DFT results

According to r2SCAN, the (110) surface of half-Heusler TiIrAs in F-43m (4.2 Å film) has a surface energy of 1.9 J/m2.
At the HSE06 level, the (100) surface of LaTi2Ga4 in I4/mmm (10.3 Å film) (remark: doubtful: it includes the strain energy of another functional's geometry) shows a surface energy of 1.5 J/m2.
According to PET-OMAD-S (machine-learned potential), the (110) surface of MgPdAu6 in Fmmm (9.3 Å film) has a surface energy of 1.0 J/m2.
According to r2SCAN, a (010) slab of monoclinic PdCo₃SiGe₃ in Cm, no. 8 (3.6 Å film) has a surface energy of 1.4 J/m2.
At the PET-MAD-S 1.6 (machine-learned potential) level, the (101) surface of MgTi2Ga2 in P4/mbm (9.2 Å film) shows a surface energy of 1.8 J/m2.
At the PET-OMat-S (machine-learned potential) level, a (10-10) slab of rhombohedral ordered Sn₀.₂₅Ge₀.₇₅ in R-3, no. 148 (9.0 Å film) shows a surface energy of 0.5 J/m2.
At the r2SCAN+rVV10 level, a (001) slab of orthorhombic Ti₂CrCN₂ in Immm, no. 71 (13.3 Å film) (remark: doubtful: it includes the strain energy of another functional's geometry) shows a surface energy of 3.2 J/m2.
At the r2SCAN level, a (11-20) slab of hexagonal SrAuAs in P-6m2, no. 187 (6.7 Å film) shows a surface energy of 0.8 J/m2.
According to optB88-vdW, a (100) slab of monoclinic Sc₆BiSe₃ in P2₁/m, no. 11 (10.0 Å film) (remark: doubtful: it includes the strain energy of another functional's geometry) has a surface energy of 0.9 J/m2.
At the PBEsol level, a (11-20) slab of trigonal RuCoCu₂Al₆ in P3m1, no. 156 (4.1 Å film) shows a surface energy of 1.7 J/m2.
According to r2SCAN, the (001) surface of Co5Pd2 in C2/m (15.1 Å film) has a surface energy of 1.8 J/m2.
According to SG4, a (001) slab of monoclinic Ta₁₀Nb in C2/m, no. 12 (21.3 Å film) (remark: doubtful: it includes the strain energy of another functional's geometry) has a surface energy of 3.0 J/m2.
According to SOGGA, a (100) slab of tetragonal TiCo₂Al₂ in I4mm, no. 107 (11.2 Å film) (remark: doubtful: it includes the strain energy of another functional's geometry) has a surface energy of 3.0 J/m2.
At the r2SCAN level, a (111) slab of cubic Ti₆Ga₂C in Fm-3m, no. 225 (4.7 Å film) (remark: doubtful: it includes the strain energy of another functional's geometry) shows a surface energy of 1.8 J/m2.
According to r2SCAN, a (100) slab of tetragonal Li₂SrSnSe₄ in I-42m, no. 121 (10.5 Å film) has a surface energy of 0.4 J/m2.
At the HSE06 level, a (10-10) slab of hexagonal Sc₂Fe₃Cu in P6₃/mmc, no. 194 (12.5 Å film) (remark: doubtful: it includes the strain energy of another functional's geometry) shows a surface energy of 1.5 J/m2.
According to HSE03, a (110) slab of monoclinic La₃NTeSe in P2₁/m, no. 11 (3.8 Å film) (remark: doubtful: it includes the strain energy of another functional's geometry) has a surface energy of 0.6 J/m2.
According to BEEF-vdW, a (010) slab of monoclinic Ba₄TeI₄ in C2/m, no. 12 (7.3 Å film) (remark: doubtful: it includes the strain energy of another functional's geometry) has a surface energy of 0.3 J/m2.
According to HSE06, the (010) surface of SrAg2InGa in Imm2 (4.5 Å film) (remark: doubtful: it includes the strain energy of another functional's geometry) has a surface energy of 0.7 J/m2.
According to MS-PBEl, the (10-11) surface of TaNiSi in R-3m (9.9 Å film) (remark: doubtful: it includes the strain energy of another functional's geometry) has a surface energy of 2.3 J/m2.
At the HSE06 level, a (100) slab of monoclinic WTiSiGe₃ in C2, no. 5 (10.5 Å film) (remark: doubtful: it includes the strain energy of another functional's geometry) shows a surface energy of 1.6 J/m2.
At the HSE06 level, a (10-10) slab of trigonal Pt₂PdSn₆ in P-3m1, no. 164 (7.9 Å film) (remark: doubtful: it includes the strain energy of another functional's geometry) shows a surface energy of 0.8 J/m2.
According to r2SCAN, a (010) slab of orthorhombic Pb₃CdSeTe₃ in Amm2, no. 38 (22.0 Å film) (remark: doubtful: the cell's symmetry or starting geometry may have kept it from a lower structure) has a surface energy of 0.4 J/m2.
At the PBEsol level, the (101) surface of VMo2B2 in P4/mbm (8.2 Å film) shows a surface energy of 3.9 J/m2.